| Compound | Space group | System | Theory | Remark | Result |
|---|---|---|---|---|---|
| tetragonal LaOs₂Si₂ | I4/mmm, No. 139 | (101) top surface, current in that plane and perpendicular to [010], single crystal with fully diffuse surfaces | r2SCAN + a Boltzmann size-effect model | not checked against measurements; its bulk resistivity comes from a calculation that missed its lab check | resistivity at 295 K for a film thickness of 5 nm 23.3 micro-ohm cm; resistivity at 295 K for a film thickness of 10 nm 18.5 micro-ohm cm; resistivity at 295 K for a film thickness of 20 nm 16.0 micro-ohm cm |
| wurtzite OZn | - | tin-for-zinc substitution (Sn_Zn), charge +1, spin 1/2, about C3v symmetry, nucleus: O with 1 Sn at 2.02 Å and 3 Zn at 2.04 Å, 2.02 Å from the atom with the most spin, mean of 4 alike | PBEsol on HSE06 geometries | probably depends on the cell's size | isotropic hyperfine parameter a for ¹⁷O -82.0 MHz; anisotropic ¹⁷O hyperfine coupling constant b (A∥ = a + 2b) -5.79 MHz; ¹⁷O nuclear quadrupole coupling e²Qq/h -2.97 MHz; atomic spin population (Voronoi partitioning) 0.051 electrons |
| pristine (100) surface of TiN | - | reaction SiMe(NMe2)3 → SiMe(NMe2)2* + NMe2* (SiMe(NMe2)3 = tris(dimethylamino)(methyl)silane), 1.16 nm² cell, gas at 10 Pa | transition-state theory on rev-vdW-DF2//r2SCAN+rVV10 | this method missed its lab check on sticking probabilities | kB T² d ln k/dT for the reaction from the adsorbed state at 250 °C 0.56 eV; log10 of the forward rate constant from the adsorbed state (s⁻¹) at 250 °C 6.5; log10 kr (reverse reaction, kr in s⁻¹) at 250 °C 8.4; log10 of the one-way (forward) rate per site in s⁻¹ at 250 °C, with no reverse reaction -2.0 |
| CH3NCCH2 adsorbed on Al-terminated RuAl(100) | - | - | detailed balance with unit sticking on r2SCAN+rVV10//rev-vdW-DF2 | the same calculation in rev-vdW-DF2 missed its lab check on binding energies | lg(k_des/s⁻¹) at T = 200 °C -6.9; lg(k_des/s⁻¹) at T = 300 °C -2.4; lg(k_des/s⁻¹) at T = 400 °C 0.7 |